aqueous oxidation of the Ge-Ge bond of GeH3-GeH3 (a cluster model of germanium) by peracetic acid with HF, 3 extra explicit H2O, preassociated etchant at 1 mol/L, concerted oxidation by ωB97M-V/SMD//B3LYP-D4 (remark: this method missed its lab check; probably too high, as this functional overestimates saddles with a long O-O bond) → ΔG‡ (separated-reactant reference), 2 Ge-O bonds form while Ge-Ge and O-O break and H transfers, 25 °C 160.0 kJ/mol
aqueous-phase hydrolysis of the Sn-O linkage by H3O⁺ in the Sn(OH)3-OSn(OH)3 cluster representing SnO2, 1 M etchant, +2 explicit H2O, hydrolytic cleavage by PBE0-D3(BJ)/SMD//B3LYP-D4 (remark: this method missed its lab check; in ωB97M-V/SMD it lies below a neighboring minimum, so is no barrier from that side; includes the metal's uptake of water; the metal may hold too few waters; forms with a further bridge, which can be much lower, were left out) → Gibbs free energy of activation for Sn–O bond cleavage at 25 °C relative to the separated reactants -28.2 kJ/mol
aqueous Zr–N bond cleavage by H2O in Zr(OH)3-NHZr(OH)3 (oxidized Zr nitride surface cluster), +3 explicit H2O, pure H2O, hydrolysis by ωB97M-V/C-PCM//B3LYP-D4 (remark: this method missed its lab check; no saddle was found, so a constrained structure stands in for it; includes the metal's uptake of water; the metal may hold too few waters; forms with a further bridge, which can be much lower, were left out) → Gibbs free energy of activation for Zr–N bond cleavage at 25 °C relative to the separated reactants -143.2 kJ/mol
aqueous oxidation of the Ge-H bond of GeH2(SiH3)-H (a SiGe cluster model) by H2O2 with HF, 3 extra explicit H2O, preassociated etchant at 1 mol/L, concerted oxidation by ωB97M-V/SMD//B3LYP-D4 (remark: this method missed its lab check; probably too high, as this functional overestimates saddles with a long O-O bond) → GTS − G_reactants (separated reactants) for forming Ge-O and H-O, breaking Ge-H and O-O and transferring H, at 25 °C 152.7 kJ/mol
H2SO5-mediated oxidation of the SiGe model compound Si(GeH3)3–H at the Si–H bond in water, 3 extra explicit H2O, preassociated etchant at 1 mol/L, concerted oxidation by ωB97M-V/SMD//B3LYP-D4 (remark: this method missed its lab check; probably too high, as this functional overestimates saddles with a long O-O bond) → GTS − ΣG(isolated reactants) (25 °C, Si-O and H-O formed, Si-H and O-O cleaved, 2 H transferred) 135.8 kJ/mol
breaking of the W-O bond in a cluster model of WO3, WO2(OH)-OWO2OH, on reaction with OH⁻ in the aqueous phase, 1 M etchant, +3 explicit H2O, hydrolytic cleavage by PBE0-D3(BJ)/SMD//B3LYP-D4 (remark: this method missed its lab check; the vibrations don't confirm a saddle; includes the metal's uptake of water; the metal may hold too few waters; forms with a further bridge, which can be much lower, were left out) → Gibbs free energy of activation for W–O bond cleavage at 25 °C relative to the separated reactants -70.9 kJ/mol
aqueous cleavage of the Si-H bond of Si(OSiH3)(SiH3)2-H (a cluster model of silicon's native oxide) by acid hydrolysis with H3O⁺, explicit solvation by 3 extra waters, 1 molar etchant, direct channel, not via an adduct by PBE0-D3(BJ)/SMD//B3LYP-D4 (remark: this method missed its lab check; a structure keeps a stray imaginary mode; probably too high, as the hydronium must stay beside the bond) → transition-state Gibbs energy with respect to the separated reactants at 25 °C (Si-O bond forming, Si-H bond breaking, 3 hydrogen transfers) 120.7 kJ/mol
the aqueous cleavage of the Zr-O bond of Zr(OH)3-OZr(OH)3 (a cluster model of ZrO2) by water (helped by NH3), 3 further explicit waters, etchant at 1 mol/L, hydrolysis by ωB97M-V/SMD//B3LYP-D4 (remark: this method missed its lab check; in ωB97M-V/SMD it lies below a neighboring minimum, so is no barrier from that side; includes the metal's uptake of water; the metal may hold too few waters; forms with a further bridge, which can be much lower, were left out) → Gibbs free energy of activation for Zr–O bond cleavage at 25 °C relative to the separated reactants -49.3 kJ/mol
the aqueous cleavage of the Ge-Si bond of GeH(SiH3)(OH)-SiH3 (a cluster model of SiGe) by acid hydrolysis with H3O⁺, 3 further explicit waters, etchant at 1 mol/L, direct path with no adduct by r2SCAN-D4/SMD//B3LYP-D4 (remark: this method missed its lab check; a structure keeps a stray imaginary mode; probably too high, as the hydronium must stay beside the bond) → ΔG‡ relative to separated reactants (Ge-O forming, Ge-Si breaking, H transfer, 25 °C) 177.8 kJ/mol
oxidation of the Si-Si bond in the silicon cluster model Si(SiH3)F2-SiH3 by H2O2 in aqueous solution, concerted (one-step) oxidation with 1 M etchant and no further explicit water molecules by PBE0-D3(BJ)/SMD//B3LYP-D4 (remark: this method missed its lab check; a closed shell was kept, though an open one is lower) → ΔG‡ (separated-reactant reference), 2 Si-O bonds form while Si-Si and O-O break and H transfers, 25 °C 112.4 kJ/mol